Calculated properties

compound & system & method & remark & molecular adsorption energy (negative if bound) [eV] \\
\hline
bare W(110) & HfI4 adsorbed on a full inhibitor layer of 3-hexyne (bound by hexyne → C6H9* + ½ H2; 3.4 per nm²), less one molecule per cell,, 1.48 nm² cell & optB88-vdW//r2SCAN+rVV10 & not checked against measurements & -0.96 \\
Ru(0001) surface covered by disordered RuO2 with 3.8 OH/nm² (Ru native-oxide model) & tricarbonyl(trimethylenemethane)ruthenium adsorbed on a full inhibitor layer of butanethiol (bound by BuSH + OH* → C4H9S* + H2O; 3.8 per nm²), 1.57 nm² cell & optB88-vdW//r2SCAN+rVV10 & not checked against measurements; its electronic state is in doubt; one patch of a glass that a learned potential made & -0.79 \\
bare copper(111) & MoOCl4 adsorbed, 0.88 nm² cell & r2SCAN+rVV10 & - & -3.01 \\
bare ruthenium(0001) & isopropoxodimethylaluminium adsorbed on a full inhibitor layer of (dimethylamino)trimethylsilane (bound by SiMe3(NMe2) → SiC5H14N* + ½ H2; 1.9 per nm²), 1.57 nm² cell & rev-vdW-DF2//r2SCAN+rVV10 & not checked against measurements; the inhibitors move aside, over an unknown barrier & -0.83 \\